First-principles data

gallium aluminum arsenide (Ga₂AlAs₃) in No. 44, +1% biaxial strain in the (001) plane by PBEsol (remark: without LO-TO splitting) → top zone-centre optical mode 350 cm-1